DFT results

We ran HSE on CsCuF5 in Immm and found that its calculated bandgap is 2.50 eV.
When Cs2LiCeCl6 elpasolite is calculated with HSE, the calculated bandgap is 4.83 eV.
When CsClO3 in R3m is calculated with HSE, the calculated bandgap is 6.99 eV.
We ran r²SCAN on Y6Ni2Au in Immm and found that its calculated bandgap is 0.00 eV.
We ran HSE on Na2Mn(SO4)2·2H2O in P2_1/c and found that its calculated bandgap is 5.94 eV.
We ran HSE on NaCaBi in P-62m and found that its calculated bandgap is 0.74 eV.
When Ag2Ni2F7 in Fd-3m is calculated with HSE, the calculated bandgap is 0.00 eV.
When C11H17NO in C2 is calculated with HSE, the calculated bandgap is 5.04 eV.